First-principles data

CaNi2Ga2 (space group I4/mmm) by DFT-r2SCAN => imaginary part of the dielectric constant due to interband transitions at 3 eV 8.9, imaginary part of the dielectric constant due to interband transitions at 5 eV 4.8
pyrite-type rhodium ditelluride by DFT-r2SCAN => imaginary part of the dielectric constant due to interband transitions at 0.5 eV 39, imaginary part of the dielectric constant due to interband transitions at 0.75 eV 22, imaginary part of the dielectric constant due to interband transitions at 1 eV 13, imaginary part of the dielectric constant due to interband transitions at 1.25 eV 9.3, imaginary part of the dielectric constant due to interband transitions at 1.5 eV 9.1, imaginary part of the dielectric constant due to interband transitions at 2 eV 19
Hf2TaRh (space group P4/mmm) by DFT-r2SCAN => imaginary part of the dielectric constant due to interband transitions at 0.5 eV 85, imaginary part of the dielectric constant due to interband transitions at 0.75 eV 62, imaginary part of the dielectric constant due to interband transitions at 1 eV 47, imaginary part of the dielectric constant due to interband transitions at 1.25 eV 33, imaginary part of the dielectric constant due to interband transitions at 1.5 eV 28, imaginary part of the dielectric constant due to interband transitions at 2 eV 17
La3Au2Ga9 (space group Immm) by DFT-r2SCAN => imaginary part of the dielectric constant due to interband transitions at 3 eV 16, imaginary part of the dielectric constant due to interband transitions at 5 eV 7.3
Ba2Pd5Sn4 (space group Fmmm) by DFT-r2SCAN => imaginary part of the dielectric constant due to interband transitions at 0.5 eV 52, imaginary part of the dielectric constant due to interband transitions at 0.75 eV 36, imaginary part of the dielectric constant due to interband transitions at 1 eV 33, imaginary part of the dielectric constant due to interband transitions at 1.25 eV 19, imaginary part of the dielectric constant due to interband transitions at 1.5 eV 12, imaginary part of the dielectric constant due to interband transitions at 2 eV 11
TbCo3B2 (space group P6/mmm) by DFT-r2SCAN => imaginary part of the dielectric constant due to interband transitions at 0.5 eV 50, imaginary part of the dielectric constant due to interband transitions at 0.75 eV 37, imaginary part of the dielectric constant due to interband transitions at 1 eV 32, imaginary part of the dielectric constant due to interband transitions at 1.25 eV 32, imaginary part of the dielectric constant due to interband transitions at 1.5 eV 28, imaginary part of the dielectric constant due to interband transitions at 2 eV 21
Ac2RhCl (space group R-3m) by r²SCAN+rVV10 => imaginary part of the dielectric constant due to interband transitions at 0.5 eV 53, imaginary part of the dielectric constant due to interband transitions at 0.75 eV 23, imaginary part of the dielectric constant due to interband transitions at 1 eV 19, imaginary part of the dielectric constant due to interband transitions at 1.25 eV 12, imaginary part of the dielectric constant due to interband transitions at 1.5 eV 7.5, imaginary part of the dielectric constant due to interband transitions at 2 eV 7.2
La2Cu5Zn (space group Cmcm) by DFT-r2SCAN => imaginary part of the dielectric constant due to interband transitions at 3 eV 11, imaginary part of the dielectric constant due to interband transitions at 5 eV 5.3
CaYMg6 (space group Amm2) by DFT-r2SCAN => imaginary part of the dielectric constant due to interband transitions at 3 eV 7.2, imaginary part of the dielectric constant due to interband transitions at 5 eV 3.1
PaNi2H6 (space group P6/mmm) by DFT-r2SCAN => imaginary part of the dielectric constant due to interband transitions at 3 eV 7.4, imaginary part of the dielectric constant due to interband transitions at 5 eV 4.5
YAg3Zn8 (space group P3m1) by DFT-r2SCAN => imaginary part of the dielectric constant due to interband transitions at 0.5 eV 111, imaginary part of the dielectric constant due to interband transitions at 0.75 eV 56, imaginary part of the dielectric constant due to interband transitions at 1 eV 63, imaginary part of the dielectric constant due to interband transitions at 1.25 eV 42, imaginary part of the dielectric constant due to interband transitions at 1.5 eV 32, imaginary part of the dielectric constant due to interband transitions at 2 eV 23
Mg5Pd2Ga5 (space group C2/m) by DFT-r2SCAN => imaginary part of the dielectric constant due to interband transitions at 3 eV 11, imaginary part of the dielectric constant due to interband transitions at 5 eV 4.2